P hopping between interstitial positions in tetragonal ruthenium dioxide in P4_2/mnm (in the (001) plane, along the fastest axis) was studied in r2SCAN+rVV10 + harmonic transition-state theory on rescaled r2SCAN geometries and vibrations (remark: not checked against measurements; run without spin, though r2SCAN would give the crystal moments; one saddle of the network is mostly a move of host atoms, with an assumed prefactor; a lower path may have been missed; most of the impurity would be trapped at vacancies, so a measured diffusivity would be lower), where its log10 of the diffusion coefficient in m²/s at 100 °C equals -30.7, its log10 of the diffusion coefficient in m²/s at 400 °C equals -20.1, its log10 of the diffusion coefficient in m²/s at 800 °C equals -15.1, its diffusion E_a (local Arrhenius slope, 400 °C) equals 1.77 eV and its log10 of the diffusion pre-exponential factor D_0 (m²/s) at 400 °C equals -6.8.
Within r2SCAN with HSE06 band edges, a Co interstitial (Co(i)) in cubic zinc sulfide (remark: a lower state may be missing) is found to have an upper limit of the stable charge-state range of 2 e.